{"formula": "uncovered (110) face of tungsten", "case": "Cl atom (bonded to Al, and to W of the surface; one of 2 alike) of intact adsorbed AlCl3, adsorbate coverage of 0.88 per nm²", "xc": "r²SCAN ΔSCF on r²SCAN+rVV10 geometries", "remark": "its lab check passed, but had no case like this; at best metastable, as a reacted form is lower", "Cl 2p3/2 core-level binding energy relative to EF (calibrated against one experimental peak) [eV]": 198.98}
{"formula": "Ru(0001), with a quarter layer of O in hcp hollows (2×2)", "case": "Cl atom (bonded to 3 Ru of the surface; one of 2 alike) of reacted SiMeCl3 (split into CH3ClSi (on O and Ru) and 2 × Cl (on Ru)), coverage 0.99 per nm²", "xc": "RPBE ΔSCF on r²SCAN+rVV10 geometries", "remark": "its lab check passed, but had no case like this; other products may be lower", "Cl 2p3/2 core-level binding energy relative to EF (calibrated against one experimental peak) [eV]": 198.55}
{"formula": "bare β-Si3N4 (0001) surface", "case": "Cl atom (in Cl2HSi; bonded to Si, and to Si of the surface) of reacted SiHCl3 (split into Cl2HSi (on N and Si) and Cl (on Si)), adsorbate coverage of 0.67 per nm²", "xc": "r²SCAN ΔSCF on r²SCAN+rVV10 geometries", "remark": "its lab check passed, but had no case like this; the surface is metastable, as it has a lower form; other products may be lower", "Cl 2p3/2 binding energy (referenced to the vacuum level of the adsorbate-free surface, calibrated to one measured line) [eV]": 206.51}
{"formula": "bare TiN(100) surface", "case": "Cl atom (bonded to Ti of the surface) of reacted SiMe2Cl2 (split into C2H6ClSi (on Ti) and Cl (on Ti)), adsorbate coverage of 0.86 per nm²", "xc": "PBEsol ΔSCF on r²SCAN+rVV10 geometries", "remark": "its lab check passed, but had no case like this; other products may be lower", "Cl 2p3/2 core-level binding energy relative to EF (calibrated against one experimental peak) [eV]": 198.03}
{"formula": "uncovered (110) face of tantalum", "case": "Cl atom (bonded to 4 Ta of the surface) of reacted TaCl5 (split into Cl3Ta (on Ta) and 2 × Cl (on Ta)), adsorbate coverage of 0.81 per nm²", "xc": "PBEsol ΔSCF on r²SCAN+rVV10 geometries", "remark": "its lab check passed, but had no case like this; other products may be lower", "Cl 2p3/2 core-level binding energy relative to EF (calibrated against one experimental peak) [eV]": 199.89}
{"formula": "clean C54-TiSi2(001)", "case": "Cl atom (bonded to Si) of intact adsorbed SiH3Cl, adsorbate coverage of 0.64 per nm²", "xc": "PBEsol ΔSCF on r²SCAN+rVV10 geometries", "remark": "its lab check passed, but had no case like this; the thin slab distorts; the surface is metastable, as it has a lower form; at best metastable, as a reacted form is lower", "Cl 2p3/2 core-level binding energy relative to EF (calibrated against one experimental peak) [eV]": 198.75}
{"formula": "HfO2(001) (monoclinic, hydroxylated, bridging OH at 7.6 nm⁻²)", "case": "Cl atom (bonded to Cl) of intact adsorbed Cl2, adsorbate coverage of 0.95 per nm²", "xc": "PBEsol ΔSCF on r²SCAN+rVV10 geometries", "remark": "its lab check passed, but had no case like this; less sure, as electrons probably drifted into a level that the hole pulls down", "Cl 2p3/2 binding energy (referenced to the vacuum level of the adsorbate-free surface, calibrated to one measured line) [eV]": 204.54}
{"formula": "amorphous HfO2 on single-layer WS2", "case": "added Cl atom (bonded to 2 Hf at 2.44 to 2.74 Å with an angle of 94°; 1.0 Å into the amorphous HfO2 from the interface) at an O dangling bond (backed by two Hf) with Cl in place of the O (charge 0; 1.0 Å into the amorphous HfO2 from the interface) in a stack", "xc": "HSE06 ΔSCF on HSE06+D3(BJ) geometries", "remark": "atoms' shifts narrowly missed their lab check; one small model of the interface", "Cl 2p3/2 binding energy referenced to the valence band maximum of monolayer WS2, single-line calibrated [eV]": 197.15}
{"formula": "AlN(0001) with OH (θ = 3/4) and H2O (θ = 1/4) coadsorbed on separate top-layer Al atoms", "case": "Cl atom (bonded to Mo; one of 2 alike) of intact adsorbed MoO2Cl2, adsorbate coverage of 1.00 per nm²", "xc": "PBEsol ΔSCF on r²SCAN+rVV10 geometries", "remark": "its lab check passed, but had no case like this; the slab has an unscreened polarization field; the surface is metastable, as it has a lower form; the slab's own field lowers the top's lines by roughly 0.55 eV against the substrate's; less sure, as electrons probably drifted into a level that the hole pulls down", "Cl 2p3/2 binding energy (referenced to the vacuum level of the adsorbate-free surface, calibrated to one measured line) [eV]": 203.85}
{"formula": "bare NiAl(110) surface", "case": "Cl atom (bonded to W, and to Al of the surface; Cl-W 2.43 Å, Cl-surface Al 2.34 Å; one of 2 alike) of intact adsorbed WOCl4, adsorbate coverage of 1.08 per nm²", "xc": "r²SCAN ΔSCF on r²SCAN+rVV10 geometries", "remark": "its lab check passed, but had no case like this; partly dissociated, with a bond stretched by over 18%", "Cl 2p3/2 core-level binding energy relative to EF (calibrated against one experimental peak) [eV]": 198.92}
{"formula": "bare Cu2O(111) surface", "case": "Cl atom (in ClH2Si; bonded to Si, and to Cu of the surface) of reacted SiH2Cl2 (split into ClH2Si (on Cu and O) and Cl (on Cu)), adsorbate coverage of 0.81 per nm²", "xc": "HSE06 ΔSCF on r²SCAN+rVV10 geometries", "remark": "its lab check passed, but had no case like this; another termination may be more stable; the surface is metastable, as it has a lower form; includes a rearrangement of the slab; other products may be lower", "Cl 2p3/2 binding energy (referenced to the vacuum level of the adsorbate-free surface, calibrated to one measured line) [eV]": 205.38}
{"formula": "ZrO2(-111) (monoclinic, hydroxylated, bridging OH at 4.5 nm⁻²)", "case": "Cl atom (in BCl2; bonded to B, and to Zr of the surface; one of 2 alike) of the adsorbed product of the step O-H* + BCl3 → O-BCl2* + HCl, adsorbate coverage of 0.75 per nm²", "xc": "HSE06 ΔSCF on r²SCAN+rVV10 geometries", "remark": "its lab check passed, but had no case like this; the product may have lower forms", "Cl 2p3/2 binding energy (referenced to the vacuum level of the adsorbate-free surface, calibrated to one measured line) [eV]": 203.66}